First-principles data

When a defect pair of yttrium replacing aluminum and a vacancy on the nitrogen sublattice (Y_Al–V_N) in AlN (most favourable atomic arrangement for each defect charge) is calculated with DD-r2SCAN (remark: the spin is unsure; not checked against measurements), the relaxation volume in charge state -1 with the Fermi level at the valence band maximum is 11.6 Å3, the relaxation volume (charge state -1, electron reservoir at the CBM) is 4.5 Å3, the dE_f/dε_∥ ((001) biaxial strain, tension positive, charge state -1, E_F = E_VBM) is -379 meV/%, the dE_f/dε for uniaxial stress ∥ [100] (ε > 0 in tension, q = -1, E_F = E_VBM, min. over orientations) is -162 meV/% and the formation energy change per unit tensile strain under [100] uniaxial stress, highest value over orientations, q = -1, E_F at the valence band maximum is -121 meV/%.

We ran RPBE//r2SCAN+rVV10 on the reaction H2S(g) → S(surface) + H2(g) on initially clean Al(100) after adsorption of 6.3 S atoms per nm² (in-plane supercell area: 1.27 nm2) (remark: r2SCAN+rVV10 missed its lab check; a rebuilt layer, which a real surface needn't reach) and found that its avg. reaction energy, zero to current coverage is -1.41 eV.